orthorhombic Zr3ZnN in Cmcm, orthorhombic by r²SCAN => heat of formation -1.01 eV per atom
orthorhombic NdMg5Pt3 in Amm2, orthorhombic by GGA-PBEsol => heat of formation -0.70 eV per atom
monoclinic Mg3WN4 in P2/c, monoclinic by r²SCAN => heat of formation -0.99 eV per atom
orthorhombic Mg2(PO4)Cl in Pna21, orthorhombic by r²SCAN => heat of formation -2.72 eV per atom
VTcCl6 in P31c by r2SCAN+rVV10 => heat of formation -1.36 eV per atom
monoclinic Sc4Rh3Ge4 in C2/m, monoclinic by r²SCAN => heat of formation -0.99 eV per atom
orthorhombic KAuS in Cmcm, orthorhombic by r²SCAN => heat of formation -0.88 eV per atom
Ni2Fe2O5 in C2/m by r2SCAN+U => heat of formation -1.46 eV per atom
cubic CoCl2 in Pa-3, cubic by r2SCAN+rVV10 => heat of formation -0.93 eV per atom [experimental value: CoCl2 (CdCl2 type, R-3m): formation enthalpy = -313 kJ/mol]
DyNiGe3 in Cmmm by r²SCAN => heat of formation -0.61 eV per atom
monoclinic MnSiF7 in P21, monoclinic by r2SCAN+U+rVV10 => heat of formation -3.06 eV per atom
triclinic FeB3O6 in P-1, triclinic by r2SCAN+U => heat of formation -2.33 eV per atom
orthorhombic LiFeO(SO4) in Pnma, orthorhombic by r2SCAN+U => heat of formation -1.79 eV per atom
diaboleite (Pb2Cu(OH)4Cl2) by r2SCAN+rVV10 => heat of formation -1.18 eV per atom
monoclinic AuTeI3 in C2/m, monoclinic by r2SCAN+rVV10 => heat of formation 0.01 eV per atom
La2RuSn2 in C2/m by r²SCAN => heat of formation -0.67 eV per atom
monoclinic Ag2OsNbO6 in C2, monoclinic by r²SCAN => heat of formation -1.40 eV per atom
monoclinic KFeVO4 in Cc, monoclinic by r2SCAN+U => heat of formation -2.15 eV per atom
hexagonal Na3Ca3GaP4 in P63mc, hexagonal by r²SCAN => heat of formation -0.97 eV per atom
orthorhombic SrPtGe in Pnma, orthorhombic, without spin polarization by r²SCAN => heat of formation -0.85 eV per atom
tetragonal Li2Mn3CuP3 in P4/nmm, tetragonal by r²SCAN => heat of formation -0.63 eV per atom
Ta7HgS2 in P4/mmm by r2SCAN+rVV10 => heat of formation -0.42 eV per atom
TaNiB in P-62m by r²SCAN => heat of formation -0.60 eV per atom
monoclinic Cu2Pt3S4 in P21/c, monoclinic by r2SCAN+rVV10 => heat of formation -0.41 eV per atom
trigonal Zn4(ClO4)(NO3)7 in P3, trigonal by r2SCAN+rVV10 => heat of formation -0.56 eV per atom
orthorhombic Si2SbH7 in Pmn21, orthorhombic by r2SCAN+D4 => heat of formation 0.07 eV per atom
tetragonal LiMgAlF6 in P42nm, tetragonal by HSE => heat of formation -3.59 eV per atom
tetragonal U4Ge2C3 in P4/mmm, tetragonal by GGA-PBE => heat of formation -0.12 eV per atom
KVCl3 in Pnma by r2SCAN+rVV10 => heat of formation -2.01 eV per atom [experimental value: KVCl3 (phase not stated): formation enthalpy = -235.1 kcal/mol, or -2.039 eV/atom]
rhombohedral LiAl2SbO6 in R-3, rhombohedral by r²SCAN => heat of formation -2.56 eV per atom
Heusler Rh2MnAl by GGA-PBE => heat of formation -0.66 eV per atom
HgSiS3 in F222 by GGA-PBE => heat of formation -0.43 eV per atom